DFT results

rev-vdW-DF2 predicts that SrPbZn2O2S2 in P3m1 has a volume per atom of 19.4 Å³ per atom. r²SCAN gives a neutral yttrium interstitial in La₆YS₈ in I4/mmm (30-atom cell, chemical potentials of the pure elements) a formation energy E_f of -1.05 eV. r²SCAN predicts that the (001) HfTaAg surface in P4/nmm (9.6 Å thin film) has an average distance from each atom to its closest neighbor of 2.878 Å, a vertical distance between the film's topmost and bottommost nuclei of 7.991 Å and a smallest interatomic separation of 2.828 Å. HSE predicts that Hf₅ZrRu₆ in Cmmm has an average DOS within approximately ±0.4 eV of the Fermi level of 0.159 states/eV per atom. HISS predicts that FeIr₃ in Pm3̄m has an average DOS within approximately ±0.4 eV of the Fermi level of 0.560 states/eV per atom, a spin polarization near E_F of -12.63 % and a maximum local spin moment of 3.709 Bohr magnetons. vdW-DF-cx predicts that the (112̄0) Hf₂ZrVN₄ surface in R3m (6.3 Å thin film) (remark: doubtful: it includes the strain energy of another functional's geometry) has a surface energy per unit area of 3.03 J/m2. HSEsol predicts that a 2D sheet of BSe in P3̄m1 (1 layer thick) has a calculated band gap of 3.80 eV. r²SCAN0 gives a zirconium dopant on a titanium site in TiAuAl in F4̄3m (1 out of 8) a calculated largest E_g near the Fermi energy of 1.839 eV and a calculated energy gap between occupied and unoccupied states of 1.839 eV. PET-OMat-S (machine-learned potential) gives Ga₃Al₃B₂P₈ in R3m a G_VRH of 53.25 GPa, a Hill Young's modulus E_H of 133.3 GPa, an elastic tensor component C11 of 158.5 GPa, an elastic tensor component C12 of 52.54 GPa, an elastic tensor component C13 of 45.27 GPa and an elastic tensor component C33 of 204.7 GPa. HSE predicts that the (101̄1) FeNi₆ surface in R3̄ (8.2 Å thin film) (remark: doubtful: it includes the strain energy of another functional's geometry) has a surface energy per unit area of 1.97 J/m2. HSE predicts that a zinc dopant on a thallium site in BaTl₂S₂ in R3̄m (1 out of 14) has a calculated largest E_g near the Fermi energy of 0.909 eV, a calculated energy gap between occupied and unoccupied states of 0.694 eV, a total spin magnetic moment of the cell of 1 Bohr magnetons and a maximum local spin moment of 0.090 Bohr magnetons. HSE predicts that the (112̄0) PbSnTe₂ surface in R3m (4.4 Å thin film) has a conduction band minimum below the vacuum level of 3.81 eV. r²SCAN gives Nb₆AsPS₁₂ in Pm a ΔH_f of -0.86 eV atom⁻¹. WC gives a neutral missing tantalum atom in TaVFe₄ in F4̄3m (24 atoms/cell) (remark: doubtful: the result may owe much to the strain of another method's geometry) a total spin magnetic moment of the cell of 20.34 Bohr magnetons and a maximum local spin moment of 1.738 Bohr magnetons. HISS predicts that the (001) LiBeN surface in P2₁/c (7.1 Å thin film) has a conduction band minimum below the vacuum level of 3.09 eV. HSEsol+SOC predicts that the (010) surface of PtAg in Pmmn (11.8 Å film) (remark: doubtful: the cells may differ in a second way, such as a distortion that only some of them made, so their differences needn't come from the stated change) has a workfunction of 5.07 eV. GGA-PBEsol predicts that ZrNi₂Zn₃ in P6/mmm has an average DOS within approximately ±0.4 eV of the Fermi level of 0.582 states/eV per atom. HSE06+D3(BJ) predicts that a neutral Se vacancy in NbWS3Se in Pm (36-atom cell) has an average DOS within approximately ±0.4 eV of the Fermi level of 0.251 states/eV per atom. r²SCAN predicts that a neutral missing germanium atom in La₃Pt₃Ge in P1̄ (28-atom cell, chemical potentials of the pure elements) has a formation energy E_f of 1.32 eV. PET-OMAD-S (machine-learned potential) gives Pd3In in Pm-3m a bulk modulus B of 157 GPa. r²SCAN gives Fe substituting for W (next to 3 Se and 3 Te) in TaW3Se6Te2 in P-6m2 (1 in 9) a maximum local spin moment of 2.814 Bohr magnetons. r²SCAN-L predicts that InGa2S2Se in Cm (remark: doubtful: it includes the strain energy of another functional's geometry) has a ΔH_f of -0.65 eV atom⁻¹. LDA predicts that Hf₂Zr₄Pt₃AuNi₂Al₆ in Cm (remark: doubtful: it includes the strain energy of another functional's geometry) has a ΔH_mix relative to HfZr₂Pt₂NiAl₃ (Amm2) and HfZr₂Au₂NiAl₃ (Amm2) of 3.532 meV/atom. r²SCAN+D3(BJ)-ATM predicts that HfTiSSe₃ in C2/m (remark: doubtful: it includes the strain energy of another functional's geometry) has a ΔH_f of -1.49 eV atom⁻¹. CAM-B3LYP predicts that a chromium dopant on a zinc site in stannite-type Cu₂ZnSnS₄ (1 out of 5) has a calculated largest E_g near the Fermi energy of 3.728 eV, a calculated energy gap between occupied and unoccupied states of 3.728 eV, a total spin magnetic moment of the cell of 4 Bohr magnetons and a maximum local spin moment of 3.460 Bohr magnetons. PET-OMAD-S (machine-learned potential) gives Ti₃Cu₄Si₄ in Immm a Debye temperature (elastic) of 493.7 K. HSE gives an aluminum dopant on a boron site (site 2 of 3) in hP12-WB₂ in P6₃/mmc (1 out of 32) an average DOS within approximately ±0.4 eV of the Fermi level of 0.221 states/eV per atom. GGA-PBEsol predicts that Rh2CoAl3 in P4/mmm (remark: without LO-TO splitting) has an ω_max(Γ) of 407 cm^-1. r²SCAN gives Zr₃TiNb₂Sn₂Pb in Amm2 a ΔH_f of -0.28 eV atom⁻¹. r²SCAN+rVV10 gives a copper dopant on a platinum site (site 2 of 3) in PtS in P4₂/m (1 out of 16) a ΔE_sub of 0.74 eV. HSE predicts that the (100) surface of Pt2AgGa2 in P4/mbm (3.7 Å film) has an average DOS within approximately ±0.2 eV of the Fermi level of 0.385 states/eV per atom. HSE12s gives the (110) surface of YSc2Ni3 in P4/mmm (4.5 Å film) a calculated band gap of 0.00 eV.